DFT results

[r²SCAN] Al substituting for Ga at the Pd(001)/GaAs(001) interface, 1.56×10¹⁴ per cm² (remark: an idealized interface; this method failed its lab check on Si and Ge): energy relative to the main interface site (in place of Ga, in the interior of GaAs) = 0.16 eV, energy relative to the main interface site (in place of Ga, in the seventh atomic layer of GaAs) = 0.16 eV, energy relative to the main interface site (in place of Ga, in the third atomic layer of GaAs) = 0.17 eV, energy relative to the main interface site (in place of Ga, in the first atomic layer of GaAs) = 0.00 eV
[r²SCAN] Ti5Si3(0001)/Si(111) interface with S substituted for Si, 1.95×10¹⁴ per cm² (remark: another sort of site lies lower; the contact is strongly strained; a lone dopant may differ; an idealized interface; this method failed its lab check): energy relative to the main interface site (as an interstitial, in the interface) = -0.73 eV, energy relative to the main interface site (as an interstitial, in the interior of Ti5Si3) = -1.44 eV, energy relative to the main interface site (in place of Si, in the interior of Ti5Si3) = 1.51 eV
[HSE06] Br (interstitial) at the boundary between the Si0.75Ge0.25 layer and the underlying Si(110), 1.19×10¹⁴ per cm² (remark: another sort of site lies lower; the alloy is an ordered stand-in): energy relative to the main interface site (as an interstitial, in the interior of Si) = 0.09 eV, energy relative to the main interface site (in place of Ge, in the first atomic layer of Si0.75Ge0.25) = -0.10 eV, energy relative to the main interface site (as an interstitial, in the interface) = 0.00 eV, energy relative to the main interface site (as an interstitial, in the interior of Si0.75Ge0.25) = -0.01 eV
[r²SCAN] Zn substituting for Ga at the Ag(110)/GaAs(110) interface, 2.2×10¹⁴ per cm² (remark: an idealized interface; this method failed its lab check on Si and Ge): energy relative to the main interface site (in place of Ga, in the interior of GaAs) = 0.66 eV, energy relative to the main interface site (in place of Ga, in the fifth atomic layer of GaAs) = 0.53 eV, energy relative to the main interface site (in place of Ga, in the second atomic layer of GaAs) = 0.23 eV, energy relative to the main interface site (in place of Ga, in the first atomic layer of GaAs) = 0.00 eV
[HSE06] Al0.25Ga0.75As/GaAs(001) heterojunction with an interfacial Sb_As defect, 1.56×10¹⁴ per cm²: energy relative to the main interface site (in place of As, in the interior of GaAs) = 0.00 eV, energy relative to the main interface site (in place of As, in the fourth atomic layer of GaAs) = 0.00 eV, energy relative to the main interface site (in place of As, in the second atomic layer of GaAs) = 0.00 eV, energy relative to the main interface site (in place of As, in the interior of Al0.25Ga0.75As) = 0.07 eV
[HSE06] Sb in place of Si at the interface of Er3Si5(11-21) on Si(001), 1.69×10¹⁴ per cm² (remark: a nearly equal site gives another shift; a lone dopant may differ; an idealized interface; the same calculation in r2SCAN failed its lab check): energy relative to the main interface site (in place of Si, in the interior of Si) = 1.52 eV, energy relative to the main interface site (in place of Si, in the third atomic layer of Si) = 0.93 eV, energy relative to the main interface site (in place of Si, in the first atomic layer of Si) = 0.00 eV, energy relative to the main interface site (in place of Si, in the third atomic layer of Er3Si5) = 0.03 eV, energy relative to the main interface site (in place of Si, in the interior of Er3Si5) = 0.44 eV
[HSE06] Ge in place of Ga at the interface of TiN(111) on GaN(10-10), 3.03×10¹⁴ per cm² (remark: a nearly equal site gives another shift; a lone dopant may differ; an idealized interface; the same calculation in r2SCAN failed its lab check on Si and Ge): energy relative to the main interface site (in place of Ga, in the interior of GaN) = 1.91 eV, energy relative to the main interface site (in place of Ga, in the third atomic layer of GaN) = 0.84 eV, energy relative to the main interface site (in place of Ga, in the second atomic layer of GaN) = 0.00 eV, energy relative to the main interface site (in place of Ti, in the first atomic layer of TiN) = 0.06 eV
[HSE06] Sn in place of Si at the interface of ScSi(010) on Si(001), 1.69×10¹⁴ per cm² (remark: an idealized interface; the same calculation in r2SCAN failed its lab check): energy relative to the main interface site (in place of Si, in the interior of Si) = 0.04 eV, energy relative to the main interface site (in place of Si, in the third atomic layer of Si) = 0.03 eV, energy relative to the main interface site (in place of Si, in the first atomic layer of Si) = 0.00 eV, energy relative to the main interface site (in place of Si, in the interior of ScSi) = 0.20 eV